Calculated properties

DFT-PBEsol predicts that the (100) surface of CsCaBr3 (Cmcm) (8.6 Å film) has an electron affinity (EA) of 2.30 eV.

DFT-PBEsol gives TlCl (001) (Fm3̄m) (slab thickness = 19.0 Å) an electron affinity (EA) of 2.81 eV.

r2SCAN+SOC gives Sr₂SbSnP (010) (P2₁/m) (slab thickness = 4.4 Å) an electron affinity (EA) of 3.28 eV.

DFT (LDA) gives the (11-20) surface of MgO (P63mc) (6.5 Å film) an electron affinity (EA) of 2.96 eV. When MgO (Fm-3m) is measured, the electron affinity is 1 eV.